PBEsol on HSE06 geometries gives Al on Sn's site next to a vacancy of O in rutile SnO2 (P42/mnm) (charge +2, spin 1/2, about Cs symmetry, nucleus: Sn with 6 O at 2.04 to 2.13 Å, 4.61 Å from the atom with the most spin, mean of 2 alike) (remark: the isotropic part lacks core polarization) a Fermi contact term of the ¹¹⁹Sn hyperfine interaction of 31.8 MHz and an axial component b of the tin-119 hyperfine tensor (A∥ = A_iso + 2b) of -1.30 MHz.